Simulation summary

Compound & System & Functional & Remark & co-adsorption energy of both molecules before reaction (negative if bound) [eV] & Energy change of reaction, separated reactants to products after desorption [eV] & Reaction energy ΔE = E(separated products) − E(separated reactants), best site found [eV] & Energy of the adsorbed product state with respect to the separated reactants [eV] \\
\hline
hydroxylated (0001) surface of α-quartz SiO₂ with 9.7 geminal silanol groups nm⁻² & etch step (*O)2Si(OH)2 + HF(g) + NH3(g) → (*O)SiF(OH)2 + *OH + NH3(g) (HF breaking the Si-O back bond, with NH3 as the proton's relay), 1.44 nm² cell & rev-vdW-DF2//r2SCAN+rVV10 & not checked against measurements & -1.21 & 0.59 & -0.18 & 0.03 \\